Calculated properties

Within r2SCAN, a Zn atom (bonded to 5 O; 3.75 Å from the defect) at an O vacancy (charge +2; the missing O was bonded to 3 In and 1 Zn; nearest metals Zn at 1.7 Å, In at 2.6 Å, In at 2.7 Å, In at 2.8 Å and Zn at 3.2 Å) in amorphous In-Zn-O with In:Zn = 1:3 (remark: not checked against measurements; a learned potential made the glass; includes a lasting rearrangement of the glass; without the cell's charged background, about 0.2 eV higher per unit of positive charge; with the core hole its sign may differ) is found to have an initial-state Zn 1s binding-energy shift (relative to its element's mean in the defect-free film) of -0.14 eV and an initial-state Zn 1s binding-energy shift (relative to the same atom without the defect) of 0.08 eV.
A Zn atom (bonded to 4 O; to 5 O without the defect; 2.54 Å from the defect) at interstitial H (charge -1; as a hydroxyl; nearest metals Ga at 2.3 Å, Zn at 2.5 Å, Zn at 2.6 Å, In at 3.0 Å and Zn at 3.1 Å) in a-InGaZnO$_{4}$ cooled at a rate of 3 × 10¹² K/s was studied in r2SCAN (remark: not checked against measurements; a learned potential made the glass; it may ionize in a larger cell; metals trap two of the electrons, and in HSE06 such forms are almost never as stable as charge +1; without the cell's charged background, about 0.2 eV higher per unit of positive charge; with the core hole its sign may differ), where its initial-state Zn 1s binding-energy shift (relative to its element's mean in the defect-free film) equals 0.17 eV and its initial-state Zn 1s binding-energy shift (relative to the same atom without the defect) equals 0.58 eV.
A Zn atom (bonded to 3 O; to 4 O without the defect; 2.97 Å from the defect) at an O vacancy (charge +2; the missing O was bonded to 1 In, 1 Ga and 2 Zn; nearest metals In at 2.2 Å, Zn at 2.6 Å, Zn at 2.8 Å, Ga at 2.9 Å and Zn at 3.0 Å) in amorphous In-Ga-Zn oxide (In:Ga:Zn = 5:1:6) was studied in r2SCAN (remark: not checked against measurements; a learned potential made the glass; the structure isn't a minimum in HSE06; without the cell's charged background, about 0.2 eV higher per unit of positive charge; with the core hole its sign may differ), where its initial-state Zn 1s binding-energy shift (relative to its element's mean in the defect-free film) equals 0.48 eV and its initial-state Zn 1s binding-energy shift (relative to the same atom without the defect) equals 0.49 eV.
Within r2SCAN, a Zn atom (bonded to 4 O; 2.40 Å from the defect) at interstitial H (charge -1; as a hydroxyl; nearest metals Zn at 2.4 Å, Zn at 2.5 Å, Ga at 2.8 Å, Ga at 2.9 Å and Zn at 2.9 Å) in amorphous In-Ga-Zn oxide (In:Ga:Zn = 1:3:6) (remark: not checked against measurements; a learned potential made the glass; it may ionize in a larger cell; metals trap two of the electrons, and in HSE06 such forms are almost never as stable as charge +1; without the cell's charged background, about 0.2 eV higher per unit of positive charge; with the core hole its sign may differ) is found to have an initial-state Zn 1s binding-energy shift (relative to its element's mean in the defect-free film) of 0.12 eV and an initial-state Zn 1s binding-energy shift (relative to the same atom without the defect) of 0.14 eV.
Within r2SCAN, a Zn atom (bonded to 3 O; to 4 O without the defect; 1.67 Å from the defect) at an O vacancy (charge 0; the missing O was bonded to 1 In, 1 Ga and 1 Zn; nearest metals Zn at 1.7 Å, In at 1.8 Å, Ga at 2.4 Å, Zn at 2.9 Å and In at 3.2 Å) in amorphous In-Ga-Zn-O (In:Ga:Zn = 2:1:2) (remark: not checked against measurements; a learned potential made the glass; with the core hole its sign may differ) is found to have an initial-state Zn 1s binding-energy shift (relative to its element's mean in the defect-free film) of 0.64 eV and an initial-state Zn 1s binding-energy shift (relative to the same atom without the defect) of 0.74 eV.
Within r2SCAN, a Zn atom (bonded to 4 O; 2.56 Å from the defect) at interstitial H (charge +1; as a hydroxyl; nearest metals Zn at 2.6 Å, In at 2.6 Å, In at 2.8 Å, Zn at 2.8 Å and Ga at 3.0 Å) in amorphous In-Ga-Zn-O (In:Ga:Zn = 1:1:2) (remark: not checked against measurements; a learned potential made the glass; without the cell's charged background, about 0.2 eV higher per unit of positive charge; with the core hole its sign may differ) is found to have an initial-state Zn 1s binding-energy shift (relative to its element's mean in the defect-free film) of 0.16 eV and an initial-state Zn 1s binding-energy shift (relative to the same atom without the defect) of 0.15 eV.
Within r2SCAN, a Zn atom (bonded to 4 O; 3.59 Å from the defect) at an O vacancy holding one H (charge -1; as H on metal; the missing O was bonded to 1 In, 1 Ga and 2 Zn; nearest metals Ga at 1.5 Å, Zn at 1.9 Å, Zn at 2.6 Å, In at 2.7 Å and Ga at 3.6 Å) in amorphous In-Ga-Zn-O (In:Ga:Zn = 1:3:2) (remark: not checked against measurements; a learned potential made the glass; it may ionize in a larger cell; metals trap two of the electrons, and in HSE06 such forms are almost never as stable as charge +1; without the cell's charged background, about 0.2 eV higher per unit of positive charge; with the core hole its sign may differ) is found to have an initial-state Zn 1s binding-energy shift (relative to its element's mean in the defect-free film) of 0.11 eV and an initial-state Zn 1s binding-energy shift (relative to the same atom without the defect) of -0.04 eV.
Within r2SCAN, a Zn atom (bonded to 5 O; 3.78 Å from the defect) at an O vacancy holding one H (charge -1; as H on metal; the missing O was bonded to 1 In and 3 Zn; nearest metals Zn at 1.6 Å, Zn at 1.8 Å, In at 2.0 Å, Zn at 2.1 Å and Zn at 3.5 Å) in amorphous In-Ga-Zn-O (In:Ga:Zn = 1:1:4) (remark: not checked against measurements; a learned potential made the glass; it may ionize in a larger cell; metals trap two of the electrons, and in HSE06 such forms are almost never as stable as charge +1; without the cell's charged background, about 0.2 eV higher per unit of positive charge; with the core hole its sign may differ) is found to have an initial-state Zn 1s binding-energy shift (relative to its element's mean in the defect-free film) of 0.12 eV and an initial-state Zn 1s binding-energy shift (relative to the same atom without the defect) of 0.09 eV.
A Zn atom (neighbours O at 1.92, 1.94 and 2.14 Å; H at 1.68 Å; nearest metal Zn at 3.05 Å; 1.68 Å from the defect) at an O vacancy holding one H (charge +1; as H on metal; the missing O was bonded to 2 Ga and 2 Zn; nearest metals Zn at 1.8 Å, Zn at 2.0 Å, Ga at 2.5 Å, Zn at 3.0 Å and Ga at 3.0 Å) in amorphous Ga-Zn-O with Ga:Zn = 1:1 was studied in r2SCAN (remark: not checked against measurements; a learned potential made the glass; without the cell's charged background, about 0.2 eV higher per unit of positive charge; with the core hole its sign may differ), where its initial-state Zn 1s binding-energy shift (relative to its element's mean in the defect-free film) equals 0.39 eV and its initial-state Zn 1s binding-energy shift (relative to the same atom without the defect) equals 0.11 eV.
Within r2SCAN, a Zn atom (bonded to 5 O; 2.22 Å from the defect) at interstitial H (charge -1; as a hydroxyl; nearest metals Ga at 2.2 Å, Zn at 2.2 Å, Ga at 2.5 Å, Zn at 2.6 Å and In at 3.1 Å) in amorphous In-Ga-Zn-O (In:Ga:Zn = 4:2:3) (remark: not checked against measurements; a learned potential made the glass; metals trap two of the electrons, and in HSE06 such forms are almost never as stable as charge +1; includes a lasting rearrangement of the glass; without the cell's charged background, about 0.2 eV higher per unit of positive charge; with the core hole its sign may differ) is found to have an initial-state Zn 1s binding-energy shift (relative to its element's mean in the defect-free film) of -0.03 eV and an initial-state Zn 1s binding-energy shift (relative to the same atom without the defect) of 0.21 eV.
A Zn atom (bonded to 4 O; 3.87 Å from the defect) at interstitial H (charge -1; as H on metal; nearest metals Zn at 1.6 Å, Zn at 1.7 Å, Zn at 2.4 Å, Zn at 2.6 Å and Zn at 3.1 Å) in amorphous In-Zn-O with In:Zn = 1:5 was studied in r2SCAN (remark: not checked against measurements; a learned potential made the glass; usually not the lowest form at this charge; without the cell's charged background, about 0.2 eV higher per unit of positive charge; with the core hole its sign may differ), where its initial-state Zn 1s binding-energy shift (relative to its element's mean in the defect-free film) equals -0.17 eV and its initial-state Zn 1s binding-energy shift (relative to the same atom without the defect) equals -0.22 eV.
Within r2SCAN, a Zn atom (bonded to 4 O; 2.31 Å from the defect) at interstitial H (charge +1; as a hydroxyl; nearest metals Zn at 2.2 Å, Zn at 2.3 Å, In at 2.7 Å, In at 2.7 Å and In at 2.8 Å) in amorphous In-Ga-Zn-O (In:Ga:Zn = 4:1:1) (remark: not checked against measurements; a learned potential made the glass; includes a lasting rearrangement of the glass; without the cell's charged background, about 0.2 eV higher per unit of positive charge; with the core hole its sign may differ) is found to have an initial-state Zn 1s binding-energy shift (relative to its element's mean in the defect-free film) of 0.04 eV and an initial-state Zn 1s binding-energy shift (relative to the same atom without the defect) of 0.14 eV.
A Zn atom (bonded to 4 O; 3.71 Å from the defect) at an O vacancy holding one H (charge +1; as H on metal; the missing O was bonded to 1 In, 1 Ga and 2 Zn; nearest metals Ga at 1.7 Å, In at 2.2 Å, Zn at 2.9 Å, Zn at 3.0 Å and Zn at 3.0 Å) in amorphous In-Ga-Zn-O (In:Ga:Zn = 3:1:2) was studied in r2SCAN (remark: not checked against measurements; a learned potential made the glass; includes a lasting rearrangement of the glass; without the cell's charged background, about 0.2 eV higher per unit of positive charge; with the core hole its sign may differ), where its initial-state Zn 1s binding-energy shift (relative to its element's mean in the defect-free film) equals 0.35 eV and its initial-state Zn 1s binding-energy shift (relative to the same atom without the defect) equals 0.05 eV.